Simulation summary

[r2SCAN+rVV10] a-Al2O3 slab with 7.2 surface OH per nm², (cyclopentadienyl)indium adsorbed, cell footprint 1.11 nm² (remark: one patch of a glass that a learned potential made; the adsorbed molecule has a nearly broken bond; the slab has a lower form): shortest distance from the molecule's C to the surface's Al = 2.10 angstrom, shortest distance from the molecule's In to the surface's O = 2.40 angstrom, shortest distance from the molecule's In to the surface's Al = 3.33 angstrom, maximum fractional increase in the molecule's In-C bond length upon adsorption = 70 %, q_Bader of the adsorbed molecule = 0.02 e
[PBE0-D3(BJ)] the gas-phase reaction Ta(NtBu)Cl3 → Ta(NtBu)Cl2 + Cl: Ta-Cl bond distance to the departing ligand in the reactant complex = 2.286 angstrom, cumulative Wiberg-Mayer bond order of the leaving ligand to the remaining fragment = 0.95, relaxed force constant of the bond that breaks = 266 N/m, net charge on the dissociating ligand in the undissociated reactant from Bader analysis = -0.59 e, vertical electronic dissociation energy (unrelaxed fragments) = 507 kJ mol⁻¹